Within DFT-PBEsol, ordered Na₀.₅Li₀.₅Ga₄ (space group C2/m) is found to have an average DOS within approximately ±0.4 eV of the Fermi level of 0.228 states/eV per atom.

Within DFT (r2SCAN), Nb substituting for Ti in TiB (space group Pnma) (1 in 16) is found to have an average DOS within approximately ±0.4 eV of the Fermi level of 0.467 states/eV per atom.

A Ta-on-Ti substitution (Ta_Ti) in ordered Hf₀.₂₅Zr₀.₂₅Ti₀.₅Si₂ (space group Cm) (25% Ta doping) was studied in r2SCAN+D3(BJ)-ATM, where its average DOS within approximately ±0.4 eV of the Fermi level equals 0.293 states/eV per atom.

BiRuO3 (space group R3c) was studied in optB88-vdW (remark: doubtful), where its average DOS within approximately ±0.4 eV of the Fermi level equals 0.632 states/eV per atom.